First-principles data

[r2SCAN] Ir3RuLa2Si4 (P-4m2, no. 115): nearest-neighbour Ir–Si distance = 2.43 angstrom, nearest-neighbour Ru–Si distance = 2.43 angstrom, nearest-neighbour La–Si distance = 3.22 angstrom